{"formula": "a-InGaZnO₄", "case": "In atom (neighbours O at 2.06, 2.12, 2.15, 2.20 and 2.31 Å; nearest metal In at 3.27 Å; 4.99 Å from the defect) at an O vacancy (charge +1; the missing O was bonded to 1 In and 3 Zn; nearest metals Zn at 1.9 Å, Zn at 2.0 Å, In at 2.2 Å, Zn at 2.4 Å and Ga at 3.4 Å)", "xc": "HSE06 on r2SCAN geometries", "remark": "a learned potential made the glass; it may ionize in a larger cell; this form is never the stable one in HSE06", "net s spin on the atom (in its PAW sphere) [electrons]": 0.008, "net p spin on the atom (in its PAW sphere) [electrons]": 0.002, "net d spin on the atom (in its PAW sphere) [electrons]": 0.000}